DFT results

compound	system	functional	remark	E<sub>C</sub> − E<sub>F</sub> at the interface that the polarisation points away from [eV]	n-type SBH (polarization into the interface) [eV]	hole Schottky barrier height with polarization pointing away from the interface [eV]	Φ<sub>p</sub> (P pointing toward the interface) [eV]
wurtzite AlN(0001) film sandwiched between two Pt(111) electrodes under short-circuit boundary conditions	8 cation planes thick, fcc Pt strained to fit the film, abrupt single-domain model, with 1/3 N removed for each outermost cation at its top interface, polarized away from the top interface	r²SCAN+rVV10	the same calculation in HSE06 missed its lab check; an electrode reconstructed	2.90	3.41	2.04	1.53
a shorted capacitor of polar (Pca21) ZrO2 (001) between Mo(110) electrodes	8 cation planes thick, bcc Mo strained to fit the film, abrupt single-domain model, polarization counted from cubic fluorite, with 1/2 N added for each outermost cation at its top interface, polarized toward the top interface	RPBE on r²SCAN+rVV10 geometries	the same calculation in HSE06 missed its lab check	1.19	0.73	2.78	3.23
short-circuited Pt(111)/Hf<sub>0.5</sub>Zr<sub>0.5</sub>O<sub>2</sub>(111)/Pt(111) capacitor with the film in the ferroelectric Pca2_1 phase	6 cation planes thick, ordered alloy, fcc Pt strained to fit the film, abrupt single-domain model, polarization counted from cubic fluorite, with Si in place of all the outermost cations at its top interface, polarized away from the top interface	PBEsol on r²SCAN+rVV10 geometries	the same calculation in HSE06 missed its lab check; an electrode reconstructed; rough, as the potential in the film isn't linear; the film became distorted at an interface	3.15	2.16	0.69	1.69
a shorted capacitor of polar (Pca21) HfO2 (001) between W(110) electrodes	8 cation planes thick, bcc W strained to fit the film, abrupt single-domain model, polarization counted from cubic fluorite, with 1/2 O added for each outermost cation at its top interface, polarized toward the top interface	RPBE on r²SCAN+rVV10 geometries	the same calculation in HSE06 missed its lab check	1.69	1.99	2.88	2.58